First-principles data

Calculations on K₂Na₂Nd₄Nb₂O₁₃ (C2/c) with r2SCAN meta-GGA (remark: 4f levels left out) yield a band-gap shift per unit pressure of 15.7 meV/GPa, a computed derivative of the band gap with respect to ln V of -1.37 eV, a computed rate of change of the minimum vertical gap with the natural logarithm of volume of -1.61 eV and an incompressibility K of 87.2 GPa.